LaB2N3 in P21
functional: r2SCAN
average volume per atom: 12.3 A^3/atom

ZnIn2SnP4 in P-42m
functional: r2SCAN+rVV10
bulk modulus K: 73 GPa